Computed values

Formula	Space group	Method	Mean atomic volume [Å³/atom]
tetragonal Pt2 Rh1 Sn1	P4/mmm, tetragonal	hybrid DFT (HSE06)	16